Relaxed structures from a DFT study of interstitial Cu at the In core of the Lomer edge dislocation in InP (F-43m)

They can include metastable forms and reference structures, such as a clean host or a free molecule. Learned potentials proposed many of the starting structures, and made any amorphous part.

The defect in the dipole's cell (CuIn280P280, charge +1), relaxed in r2SCAN:
561
Lattice="20.6708 -20.9767 -2.0937 20.6722 20.9767 2.0832 0 0 16.707" pbc="T T T"
In 20.7 -18.768 -0.003
P 22.856 -17.262 -0.004
P 18.726 -17.215 -0.003
In 21.26 -12.778 -0.003
In 25.395 -12.808 -0.004
In 17.207 -12.656 -0.002
In 13.129 -12.457 -0.001
P 27.552 -11.353 -0.005
P 23.344 -11.267 -0.004
P 19.277 -11.205 -0.002
P 11.018 -11.106 -0.001
P 15.23 -11.106 -0.002
In 8.93 -6.938 0
In 13.092 -6.947 -0.001
In 17.179 -6.803 -0.002
In 21.2 -6.747 -0.003
In 25.357 -6.742 -0.005
In 29.581 -6.656 -0.005
In 33.801 -6.656 -0.006
P 11.015 -5.56 -0.001
P 6.921 -5.445 0
P 15.067 -5.375 -0.001
P 19.125 -5.219 -0.003
P 23.234 -5.23 -0.004
P 27.413 -5.18 -0.005
P 35.968 -5.18 -0.007
P 31.691 -5.065 -0.006
Cu 13.502 -3.477 -0.001
In 9.559 -1.272 -0.001
In 12.281 -1.046 -0.001
In 5.696 -0.851 0.001
In 16.307 -0.866 -0.002
In 1.556 -0.773 0.002
In 20.477 -0.769 -0.003
In 24.686 -0.739 -0.004
In 28.967 -0.652 -0.005
In 34.416 -0.652 -0.007
In 38.695 -0.74 -0.008
P 20.227 -20.213 2.085
In 23.121 -15.788 2.085
In 19.001 -15.75 2.085
P 21.107 -14.254 2.084
P 25.279 -14.317 2.084
P 17.116 -14.087 2.087
In 19.288 -9.752 2.079
In 23.362 -9.766 2.084
In 27.547 -9.802 2.084
In 11.014 -9.705 2.086
In 15.219 -9.708 2.087
P 8.916 -8.333 2.091
P 13.12 -8.339 2.088
P 25.449 -8.261 2.084
P 17.256 -8.243 2.076
P 21.31 -8.223 2.085
P 29.619 -8.211 2.083
In 11.003 -4.164 2.104
In 7.035 -4.035 2.091
In 18.921 -3.768 2.094
In 23.024 -3.745 2.085
In 27.265 -3.667 2.083
In 36.121 -3.668 2.082
In 31.693 -3.515 2.083
P 9.063 -2.611 2.094
P 12.967 -2.596 2.068
P 5.246 -2.284 2.091
P 16.812 -2.27 2.101
P 20.892 -2.219 2.087
P 25.049 -2.21 2.084
P 38.336 -2.211 2.081
P 29.364 -2.12 2.083
P 34.02 -2.12 2.082
In 8.502 2.006 2.091
In 13.539 2.036 2.094
In 4.207 2.179 2.091
In 17.833 2.179 2.083
In 22.013 2.211 2.085
In 26.103 2.246 2.084
In 37.281 2.245 2.081
In 29.916 2.755 2.083
In 33.468 2.753 2.082
P 11.022 3.209 2.087
P 6.458 3.607 2.089
P 15.59 3.617 2.088
P 19.854 3.712 2.083
P 23.987 3.763 2.085
P 27.809 4.067 2.083
P 35.575 4.066 2.082
P 31.693 4.468 2.083
In 8.943 8.008 2.089
In 13.098 8.01 2.088
In 17.317 8.172 2.087
In 21.451 8.198 2.085
In 25.504 8.324 2.084
In 29.578 8.52 2.083
P 11.02 9.604 2.088
P 15.159 9.626 2.087
P 19.367 9.71 2.086
P 23.43 9.77 2.084
P 27.48 9.873 2.084
In 25.513 14.133 2.084
In 17.354 14.235 2.087
In 21.506 14.229 2.085
P 19.473 15.747 2.086
P 23.582 15.743 2.085
In 15.049 -4.025 2.221
In 20.701 -18.768 4.174
P 22.858 -17.264 4.172
P 18.727 -17.215 4.173
In 21.258 -12.776 4.17
In 25.395 -12.809 4.172
In 17.209 -12.655 4.174
In 13.129 -12.455 4.175
P 27.553 -11.353 4.172
P 23.345 -11.268 4.172
P 19.278 -11.201 4.168
P 11.019 -11.103 4.176
P 15.232 -11.106 4.175
In 13.073 -6.951 4.183
In 8.937 -6.931 4.181
In 17.211 -6.854 4.184
In 21.208 -6.748 4.175
In 25.36 -6.742 4.173
In 29.583 -6.656 4.171
In 33.802 -6.656 4.171
P 11.016 -5.554 4.191
P 15.107 -5.488 4.234
P 6.925 -5.443 4.182
P 19.13 -5.234 4.178
P 23.24 -5.23 4.174
P 27.416 -5.18 4.172
P 35.969 -5.18 4.17
P 31.692 -5.065 4.171
In 9.626 -1.247 4.171
In 12.367 -1.185 4.193
In 5.713 -0.85 4.179
In 1.562 -0.772 4.179
In 16.335 -0.835 4.191
In 20.484 -0.768 4.177
In 24.689 -0.739 4.173
In 28.968 -0.652 4.172
In 34.417 -0.652 4.17
In 38.697 -0.74 4.169
P 7.934 0.611 4.176
P 14.115 0.617 4.167
P 3.748 0.734 4.178
P 18.3 0.743 4.177
P 22.488 0.767 4.174
P 26.701 0.824 4.172
P 36.685 0.824 4.169
P 30.576 1.373 4.171
P 32.809 1.372 4.171
In 11.021 4.807 4.179
In 6.653 5.101 4.178
In 15.39 5.108 4.178
In 19.59 5.189 4.173
In 23.712 5.229 4.173
In 27.694 5.501 4.172
In 35.689 5.5 4.17
In 31.692 5.821 4.171
P 8.919 6.44 4.177
P 13.122 6.442 4.176
P 17.435 6.663 4.176
P 21.603 6.722 4.173
P 25.596 6.892 4.172
P 29.586 7.13 4.172
P 33.797 7.13 4.171
In 11.02 11.166 4.177
In 15.164 11.176 4.176
In 19.348 11.212 4.175
In 23.413 11.215 4.173
In 27.489 11.273 4.173
P 17.261 12.716 4.175
P 25.439 12.716 4.174
P 13.091 12.766 4.176
P 21.397 12.752 4.174
In 19.694 17.232 4.174
In 23.807 17.204 4.174
P 21.828 18.751 4.174
P 20.227 -20.213 6.262
In 23.122 -15.788 6.26
In 19.002 -15.75 6.262
P 21.109 -14.253 6.258
P 25.28 -14.319 6.26
P 17.117 -14.087 6.262
In 19.303 -9.768 6.265
In 23.367 -9.767 6.261
In 27.55 -9.803 6.26
In 11.012 -9.708 6.268
In 15.22 -9.707 6.265
P 8.918 -8.333 6.269
P 13.117 -8.346 6.272
P 17.276 -8.269 6.271
P 25.453 -8.262 6.261
P 21.316 -8.227 6.262
P 29.621 -8.211 6.26
In 11.024 -4.133 6.27
In 7.056 -4.019 6.266
In 14.983 -4.012 6.285
In 18.906 -3.769 6.266
In 23.021 -3.744 6.262
In 27.264 -3.667 6.26
In 36.122 -3.667 6.258
In 31.693 -3.514 6.259
P 9.074 -2.586 6.268
P 12.972 -2.578 6.253
P 5.251 -2.283 6.267
P 16.794 -2.284 6.267
P 20.885 -2.224 6.263
P 25.048 -2.211 6.261
P 38.337 -2.211 6.258
P 29.364 -2.12 6.26
P 34.021 -2.12 6.259
In 8.505 2.005 6.266
In 13.537 2.009 6.266
In 4.209 2.178 6.267
In 17.836 2.186 6.266
In 22.014 2.212 6.263
In 26.103 2.246 6.261
In 37.282 2.245 6.257
In 29.916 2.755 6.259
In 33.468 2.754 6.259
P 11.022 3.204 6.264
P 6.459 3.605 6.264
P 15.583 3.607 6.262
P 19.858 3.717 6.263
P 23.987 3.764 6.262
P 27.809 4.067 6.259
P 35.576 4.066 6.258
P 31.693 4.468 6.259
In 8.943 8.007 6.266
In 13.098 8.009 6.265
In 17.317 8.171 6.264
In 21.451 8.198 6.261
In 25.504 8.324 6.261
In 29.58 8.521 6.259
P 11.02 9.603 6.265
P 15.159 9.625 6.264
P 19.367 9.709 6.263
P 23.43 9.77 6.261
P 27.481 9.872 6.262
In 25.517 14.136 6.263
In 17.355 14.236 6.264
In 21.508 14.23 6.262
P 19.474 15.747 6.263
P 23.584 15.743 6.263
P 22.857 -17.261 8.35
In 25.398 -12.81 8.349
P 27.554 -11.354 8.348
P 23.348 -11.269 8.349
In 25.361 -6.742 8.349
In 29.583 -6.656 8.348
In 33.803 -6.655 8.347
P 23.239 -5.231 8.35
P 27.416 -5.18 8.349
P 35.969 -5.18 8.347
P 31.693 -5.065 8.348
In 24.689 -0.739 8.349
In 28.968 -0.651 8.348
In 34.418 -0.652 8.347
In 38.698 -0.74 8.346
P 22.487 0.765 8.35
P 26.701 0.824 8.349
P 36.685 0.825 8.346
P 30.576 1.373 8.348
P 32.809 1.373 8.348
In 23.712 5.229 8.35
In 27.694 5.5 8.348
In 35.69 5.5 8.346
In 31.693 5.821 8.347
P 25.596 6.891 8.349
P 29.586 7.129 8.347
P 33.798 7.13 8.346
In 20.701 -18.767 8.35
P 18.727 -17.214 8.351
In 21.266 -12.784 8.35
In 17.21 -12.657 8.351
In 13.13 -12.458 8.352
P 19.286 -11.214 8.351
P 11.016 -11.112 8.353
P 15.232 -11.11 8.352
In 8.945 -6.923 8.353
In 13.089 -6.93 8.352
In 17.195 -6.838 8.352
In 21.207 -6.749 8.35
P 11.022 -5.545 8.353
P 6.931 -5.437 8.353
P 15.108 -5.449 8.352
P 19.129 -5.234 8.351
In 9.651 -1.222 8.353
In 12.391 -1.227 8.353
In 1.563 -0.771 8.355
In 5.717 -0.849 8.354
In 16.324 -0.842 8.351
In 20.481 -0.769 8.351
P 7.932 0.613 8.354
P 14.108 0.612 8.352
P 3.749 0.734 8.355
P 18.294 0.736 8.351
In 11.022 4.803 8.353
In 6.654 5.098 8.354
In 15.387 5.101 8.352
In 19.592 5.193 8.351
P 8.92 6.438 8.353
P 13.122 6.44 8.352
P 17.432 6.659 8.351
P 21.605 6.724 8.35
In 11.022 11.166 8.353
In 15.165 11.176 8.352
In 19.349 11.212 8.351
In 23.414 11.216 8.35
In 27.491 11.274 8.351
P 17.262 12.716 8.352
P 25.44 12.717 8.351
P 13.092 12.767 8.353
P 21.398 12.752 8.351
In 19.696 17.233 8.351
In 23.812 17.207 8.35
P 21.831 18.752 8.35
P 20.227 -20.212 10.439
In 23.121 -15.788 10.439
In 19.002 -15.75 10.439
P 21.108 -14.253 10.442
P 25.279 -14.317 10.438
P 17.117 -14.087 10.441
In 19.303 -9.768 10.437
In 23.367 -9.767 10.437
In 27.55 -9.803 10.437
In 11.013 -9.708 10.437
In 15.22 -9.707 10.438
P 8.918 -8.333 10.438
P 13.117 -8.346 10.432
P 17.276 -8.269 10.432
P 25.453 -8.262 10.437
P 21.316 -8.227 10.438
P 29.621 -8.211 10.436
In 11.024 -4.133 10.435
In 7.056 -4.019 10.441
In 14.983 -4.012 10.419
In 18.906 -3.769 10.435
In 23.021 -3.744 10.437
In 27.264 -3.667 10.437
In 36.122 -3.667 10.435
In 31.693 -3.514 10.436
P 9.074 -2.586 10.437
P 5.251 -2.283 10.442
P 16.794 -2.284 10.436
P 20.885 -2.224 10.438
P 25.048 -2.211 10.438
P 38.337 -2.211 10.434
P 29.365 -2.12 10.437
P 34.021 -2.12 10.435
In 8.504 2.005 10.441
In 13.537 2.009 10.438
In 4.208 2.18 10.443
In 17.836 2.186 10.435
In 22.014 2.212 10.437
In 26.104 2.246 10.438
In 37.282 2.246 10.434
In 29.917 2.755 10.436
In 33.469 2.755 10.436
P 11.022 3.204 10.442
P 6.459 3.605 10.444
P 15.583 3.607 10.442
P 19.858 3.717 10.438
P 23.987 3.763 10.438
P 27.809 4.067 10.437
P 35.576 4.068 10.435
P 31.693 4.469 10.436
In 8.944 8.007 10.441
In 13.099 8.009 10.44
In 17.317 8.17 10.438
In 21.45 8.198 10.44
In 25.503 8.323 10.438
In 29.576 8.516 10.437
P 11.021 9.603 10.441
P 15.16 9.625 10.44
P 19.366 9.709 10.439
P 23.43 9.769 10.438
P 27.48 9.871 10.437
In 25.523 14.14 10.437
In 17.356 14.236 10.44
In 21.51 14.231 10.439
P 19.476 15.747 10.439
P 23.587 15.744 10.438
P 12.972 -2.578 10.452
In 20.7 -18.768 12.527
P 22.857 -17.263 12.527
P 18.726 -17.215 12.528
In 21.258 -12.776 12.53
In 25.395 -12.808 12.526
In 17.209 -12.655 12.529
In 13.129 -12.455 12.529
P 27.552 -11.353 12.525
P 23.345 -11.267 12.527
P 19.277 -11.201 12.534
P 11.019 -11.103 12.53
P 15.232 -11.106 12.528
In 13.073 -6.951 12.521
In 8.937 -6.931 12.526
In 17.211 -6.854 12.519
In 21.208 -6.748 12.525
In 25.36 -6.742 12.525
In 29.583 -6.656 12.525
In 33.802 -6.656 12.524
P 11.016 -5.554 12.515
P 15.107 -5.488 12.47
P 6.925 -5.442 12.525
P 19.13 -5.234 12.524
P 23.24 -5.23 12.526
P 27.416 -5.18 12.525
P 35.969 -5.18 12.523
P 31.692 -5.065 12.524
In 9.626 -1.246 12.534
In 12.367 -1.185 12.512
In 1.562 -0.771 12.532
In 5.713 -0.85 12.529
In 16.334 -0.835 12.512
In 20.484 -0.768 12.524
In 24.689 -0.739 12.526
In 28.968 -0.651 12.525
In 34.417 -0.652 12.524
In 38.697 -0.74 12.522
P 7.934 0.611 12.531
P 14.115 0.617 12.537
P 3.748 0.735 12.532
P 18.3 0.743 12.524
P 22.488 0.767 12.526
P 26.701 0.825 12.526
P 36.685 0.825 12.522
P 30.576 1.373 12.524
P 32.809 1.373 12.524
In 11.021 4.806 12.527
In 6.653 5.101 12.531
In 15.39 5.108 12.525
In 19.59 5.188 12.529
In 23.711 5.228 12.527
In 27.694 5.5 12.526
In 35.69 5.501 12.525
In 31.692 5.821 12.525
P 8.919 6.44 12.53
P 13.122 6.442 12.529
P 17.435 6.662 12.527
P 21.603 6.721 12.528
P 25.596 6.89 12.526
P 29.586 7.128 12.527
P 33.798 7.13 12.525
In 11.022 11.166 12.529
In 15.165 11.176 12.528
In 19.349 11.212 12.527
In 23.415 11.216 12.525
In 27.491 11.275 12.524
P 17.262 12.716 12.528
P 25.44 12.717 12.524
P 13.092 12.767 12.529
P 21.398 12.752 12.527
In 19.696 17.233 12.527
In 23.812 17.207 12.526
P 21.831 18.752 12.527
In 15.049 -4.025 14.483
P 20.223 -20.212 14.616
In 23.121 -15.788 14.615
In 19.001 -15.75 14.616
P 21.107 -14.254 14.616
P 25.279 -14.317 14.615
P 17.116 -14.087 14.617
In 19.288 -9.752 14.623
In 23.362 -9.765 14.615
In 27.547 -9.802 14.614
In 11.014 -9.705 14.62
In 15.219 -9.708 14.616
P 8.916 -8.333 14.615
P 13.12 -8.339 14.616
P 25.449 -8.261 14.614
P 17.256 -8.243 14.627
P 21.31 -8.223 14.616
P 29.619 -8.211 14.613
In 11.003 -4.164 14.602
In 7.035 -4.035 14.616
In 18.921 -3.767 14.608
In 23.024 -3.745 14.614
In 27.265 -3.667 14.614
In 36.121 -3.667 14.612
In 31.693 -3.515 14.613
P 9.063 -2.61 14.611
P 12.967 -2.596 14.638
P 5.245 -2.284 14.618
P 16.812 -2.27 14.602
P 20.892 -2.219 14.614
P 25.049 -2.21 14.615
P 38.336 -2.211 14.611
P 29.364 -2.12 14.614
P 34.02 -2.12 14.612
In 8.502 2.006 14.617
In 13.539 2.035 14.61
In 4.207 2.179 14.62
In 17.833 2.179 14.618
In 22.013 2.211 14.615
In 26.103 2.246 14.615
In 37.282 2.245 14.611
In 29.916 2.755 14.613
In 33.468 2.754 14.613
P 11.021 3.209 14.618
P 6.458 3.607 14.62
P 15.59 3.617 14.616
P 19.854 3.712 14.618
P 23.986 3.763 14.615
P 27.808 4.066 14.614
P 35.575 4.066 14.612
P 31.693 4.468 14.613
In 8.943 8.008 14.618
In 13.099 8.01 14.617
In 17.318 8.172 14.616
In 21.451 8.198 14.615
In 25.504 8.324 14.614
In 29.58 8.521 14.614
P 11.02 9.604 14.618
P 15.16 9.626 14.617
P 19.367 9.71 14.616
P 23.43 9.77 14.614
P 27.481 9.872 14.612
In 25.517 14.136 14.612
In 17.355 14.236 14.617
In 21.508 14.23 14.615
P 19.474 15.747 14.616
P 23.584 15.743 14.614
P 7.913 0.618 16.707
P 14.123 0.644 16.706
P 3.738 0.738 16.709
P 18.276 0.721 16.704
P 22.483 0.765 16.704
P 26.699 0.824 16.703
P 36.683 0.824 16.699
P 30.575 1.373 16.701
P 32.808 1.372 16.701
In 11.022 4.809 16.707
In 6.653 5.101 16.708
In 15.39 5.11 16.705
In 19.591 5.191 16.704
In 23.712 5.229 16.703
In 27.694 5.501 16.702
In 35.689 5.5 16.7
In 31.692 5.821 16.701
P 8.919 6.441 16.707
P 13.123 6.443 16.706
P 17.436 6.664 16.705
P 21.604 6.723 16.704
P 25.596 6.892 16.702
P 29.586 7.13 16.702
P 33.797 7.13 16.7
In 11.02 11.167 16.707
In 15.164 11.176 16.706
In 19.348 11.212 16.705
In 23.413 11.215 16.702
In 27.489 11.273 16.701
P 17.261 12.716 16.705
P 25.439 12.716 16.701
P 13.091 12.767 16.706
P 21.397 12.752 16.704
In 19.693 17.232 16.704
In 23.807 17.204 16.702
P 21.828 18.752 16.703
